First-principles data

formula & symmetry & method & result \\
\hline
orthorhombic PaAgKTe$_3$ & Cmcm & r2SCAN+rVV10 & average partial charge on potassium by Bader partitioning 0.81 e; average partial charge on silver by Bader partitioning -0.01 e; average partial charge on protactinium by Bader partitioning 1.91 e; average partial charge on tellurium by Bader partitioning -0.91 e \\
triclinic Ag$_2$Cl$_{13}$ & P-1 & r2SCAN+rVV10 & average partial charge on silver by Bader partitioning 0.87 e; average partial charge on chlorine by Bader partitioning -0.13 e \\
hexagonal Zn$_6$NbHf$_2$ & P6/mmm & r²SCAN & average partial charge on hafnium by Bader partitioning 1.33 e; average partial charge on niobium by Bader partitioning 0.88 e; average partial charge on zinc by Bader partitioning -0.59 e \\
monoclinic V$_2$MnTe$_6$ & C2/m & r2SCAN+rVV10 & average partial charge on manganese by Bader partitioning 0.82 e; average partial charge on vanadium by Bader partitioning 1.13 e; average partial charge on tellurium by Bader partitioning -0.51 e \\
Ag9Ge2O8(NO3) & P1 & r²SCAN & average partial charge on silver by Bader partitioning 0.61 e; average partial charge on germanium by Bader partitioning 2.41 e; average partial charge on nitrogen by Bader partitioning 0.88 e; average partial charge on oxygen by Bader partitioning -1.02 e \\
rhombohedral CaBi$_2$O$_6$Te & R3 & r²SCAN & average partial charge on calcium by Bader partitioning 1.61 e; average partial charge on bismuth by Bader partitioning 1.90 e; average partial charge on tellurium by Bader partitioning 2.34 e; average partial charge on oxygen by Bader partitioning -1.29 e \\
tetragonal In$_2$AgNaS$_4$ & I-4 & r2SCAN+rVV10 & average partial charge on sodium by Bader partitioning 0.85 e; average partial charge on silver by Bader partitioning 0.43 e; average partial charge on indium by Bader partitioning 1.35 e; average partial charge on sulfur by Bader partitioning -0.99 e \\
Rb2NaInSb2 & Ibam & r2SCAN+rVV10 & average partial charge on rubidium by Bader partitioning 0.74 e; average partial charge on sodium by Bader partitioning 0.79 e; average partial charge on indium by Bader partitioning 0.40 e; average partial charge on antimony by Bader partitioning -1.33 e \\
rhombohedral Al$_3$ZnZr$_2$ & R-3m & r²SCAN & average partial charge on zirconium by Bader partitioning 1.01 e; average partial charge on zinc by Bader partitioning -1.39 e; average partial charge on aluminum by Bader partitioning -0.21 e \\
monoclinic TlKGeS$_3$ & C2/m & r2SCAN+rVV10 & average partial charge on potassium by Bader partitioning 0.85 e; average partial charge on thallium by Bader partitioning 0.61 e; average partial charge on germanium by Bader partitioning 1.40 e; average partial charge on sulfur by Bader partitioning -0.95 e \\
monoclinic ordered Sr$_{0.25}$Ca$_{0.75}$SnO$_3$ & Pm & r²SCAN & average partial charge on strontium by Bader partitioning 1.61 e; average partial charge on calcium by Bader partitioning 1.61 e; average partial charge on tin by Bader partitioning 2.57 e; average partial charge on oxygen by Bader partitioning -1.39 e \\
Sc4Ag3Al & R-3m & r²SCAN & average partial charge on scandium by Bader partitioning 1.50 e; average partial charge on silver by Bader partitioning -1.59 e; average partial charge on aluminum by Bader partitioning -1.25 e \\
C28H29ClCuN3O4 & P1 & r2SCAN+rVV10 & average partial charge on nitrogen by Bader partitioning -1.25 e; average partial charge on hydrogen by Bader partitioning 0.06 e; average partial charge on copper by Bader partitioning 0.74 e; average partial charge on carbon by Bader partitioning 0.08 e; average partial charge on oxygen by Bader partitioning -1.06 e; average partial charge on chlorine by Bader partitioning 3.29 e \\
rhombohedral AgLaO$_3$ & R-3c & r²SCAN & average partial charge on silver by Bader partitioning 1.19 e; average partial charge on lanthanum by Bader partitioning 2.17 e; average partial charge on oxygen by Bader partitioning -1.12 e \\
La2Ni3Zn5 & P-4m2 & r²SCAN & average partial charge on lanthanum by Bader partitioning 1.44 e; average partial charge on nickel by Bader partitioning -0.57 e; average partial charge on zinc by Bader partitioning -0.23 e \\
tetragonal Ru$_2$BaBP & I4mm & r²SCAN & average partial charge on barium by Bader partitioning 1.31 e; average partial charge on ruthenium by Bader partitioning -0.22 e; average partial charge on boron by Bader partitioning -0.34 e; average partial charge on phosphorus by Bader partitioning -0.54 e \\
monoclinic C$_4$H$_{16}$In$_2$N$_2$S$_7$Sb$_2$ & C2/c & r2SCAN+rVV10 & average partial charge on nitrogen by Bader partitioning -1.10 e; average partial charge on hydrogen by Bader partitioning 0.17 e; average partial charge on indium by Bader partitioning 1.32 e; average partial charge on antimony by Bader partitioning 1.20 e; average partial charge on carbon by Bader partitioning 0.24 e; average partial charge on sulfur by Bader partitioning -0.94 e \\
jarosite-type KFe$_3$Se$_2$O$_{14}$H$_6$ & - & r2SCAN+U & average partial charge on potassium by Bader partitioning 0.89 e; average partial charge on iron by Bader partitioning 2.01 e; average partial charge on hydrogen by Bader partitioning 0.62 e; average partial charge on selenium by Bader partitioning 2.98 e; average partial charge on oxygen by Bader partitioning -1.19 e \\
Sr3PdSn3 & C2/m & r²SCAN & average partial charge on strontium by Bader partitioning 1.35 e; average partial charge on palladium by Bader partitioning -1.03 e; average partial charge on tin by Bader partitioning -1.00 e \\
triclinic Sr$_2$CuSe$_3$O$_9$ & P-1 & r²SCAN & average partial charge on strontium by Bader partitioning 1.70 e; average partial charge on copper by Bader partitioning 1.24 e; average partial charge on selenium by Bader partitioning 2.02 e; average partial charge on oxygen by Bader partitioning -1.19 e \\
rhombohedral BiNa$_6$RbO$_6$ & R-3m & r²SCAN & average partial charge on rubidium by Bader partitioning 0.81 e; average partial charge on sodium by Bader partitioning 0.84 e; average partial charge on bismuth by Bader partitioning 2.46 e; average partial charge on oxygen by Bader partitioning -1.38 e \\
monoclinic Cr$_3$TlO$_8$ & C2/m & r2SCAN+U & average partial charge on thallium by Bader partitioning 0.92 e; average partial charge on chromium by Bader partitioning 2.14 e; average partial charge on oxygen by Bader partitioning -0.92 e \\
hexagonal Ga$_3$Ru$_2$Ca & P6/mmm & r²SCAN & average partial charge on calcium by Bader partitioning 1.40 e; average partial charge on ruthenium by Bader partitioning -0.78 e; average partial charge on gallium by Bader partitioning 0.05 e \\
La7Zn3 & C2/m & r²SCAN & average partial charge on lanthanum by Bader partitioning 0.66 e; average partial charge on zinc by Bader partitioning -1.53 e \\
hexagonal SnAu$_6$Pd & P-6m2 & r²SCAN & average partial charge on palladium by Bader partitioning 0.06 e; average partial charge on gold by Bader partitioning -0.16 e; average partial charge on tin by Bader partitioning 0.92 e \\
tetragonal CuCaSb$_2$ & P4/nmm & r²SCAN & average partial charge on calcium by Bader partitioning 1.40 e; average partial charge on copper by Bader partitioning -0.12 e; average partial charge on antimony by Bader partitioning -0.64 e \\
Sr2MnMoO6 & P1 & r2SCAN+U & average partial charge on strontium by Bader partitioning 1.64 e; average partial charge on manganese by Bader partitioning 1.72 e; average partial charge on molybdenum by Bader partitioning 2.73 e; average partial charge on oxygen by Bader partitioning -1.29 e \\
tetragonal SnIrSc$_2$ & P4/mmm & r²SCAN & average partial charge on scandium by Bader partitioning 1.50 e; average partial charge on iridium by Bader partitioning -1.93 e; average partial charge on tin by Bader partitioning -1.08 e \\
hexagonal V$_3$TaSe$_8$ & P-6m2 & r2SCAN+rVV10 & average partial charge on tantalum by Bader partitioning 1.61 e; average partial charge on vanadium by Bader partitioning 1.37 e; average partial charge on selenium by Bader partitioning -0.71 e \\
monoclinic ZnPdSr$_3$ & P2$_1$/m & r²SCAN & average partial charge on strontium by Bader partitioning 1.12 e; average partial charge on palladium by Bader partitioning -2.01 e; average partial charge on zinc by Bader partitioning -1.36 e \\
BaCo4Sn12 & Im-3 & r²SCAN & average partial charge on barium by Bader partitioning 1.13 e; average partial charge on cobalt by Bader partitioning -0.47 e; average partial charge on tin by Bader partitioning 0.06 e \\
tetragonal BiPtSr$_2$N & P4/mmm & r2SCAN+rVV10 & average partial charge on strontium by Bader partitioning 1.42 e; average partial charge on platinum by Bader partitioning -0.18 e; average partial charge on bismuth by Bader partitioning -1.43 e; average partial charge on nitrogen by Bader partitioning -1.23 e \\